First-principles data

Within PBEsol ΔSCF on r2SCAN+rVV10 geometries, a Mo atom (bonded to 2 O and 2 Cl, and to O of the surface) of intact adsorbed MoO2Cl2 on MgO(111) (hydroxylated, bridging OH: 13.1 nm⁻²) (adsorbate coverage of 1.09 per nm²) (remark: not checked against measurements; a bond of the surface opens; less sure, as electrons probably drifted into a level that the hole pulls down; less sure for a transition metal in a compound) is found to have a core-level Mo 3d5/2 binding-energy shift (relative to Mo bonded to 2 O and 2 Cl in gaseous MoO2Cl2) of -4.50 eV.
Within r2SCAN ΔSCF on r2SCAN+rVV10 geometries, a Mo atom (in Cl4Mo; bonded to 4 Cl, and to 4 Pd of the surface) of the adsorbed product of the step MoCl5 → MoCl4* + Cl* on bare Pd(111) (coverage 0.95 per nm²) (remark: not checked against measurements; may be in another magnetic state; the product may have lower forms; may include a change of magnetic state; less sure for a transition metal in a compound) is found to have a core-level Mo 3d5/2 binding-energy shift (relative to Mo bonded to 6 C in gaseous hexacarbonylmolybdenum, after adding the adsorbate-free surface's work function) of -1.21 eV and a final-state (screening) part of the Mo 3d5/2 shift (relative to Mo bonded to 6 C in gaseous hexacarbonylmolybdenum, after adding the adsorbate-free surface's work function) of -3.84 eV.
Within HSE06 ΔSCF on r2SCAN+rVV10 geometries, a Mo atom (bonded to 6 F, and to O of the surface) of intact adsorbed MoF6 on clean bixbyite In2O3(111) surface (adsorbate coverage of 0.56 per nm²) (remark: not checked against measurements; partly dissociated, with a bond stretched by over 18%; at best metastable, as a reacted form is lower; a bond of the surface opens; less sure, as electrons probably drifted into a level that the hole pulls down; less sure for a transition metal in a compound) is found to have a core-level Mo 3d5/2 binding-energy shift (relative to Mo bonded to 6 F in gaseous MoF6) of -4.61 eV.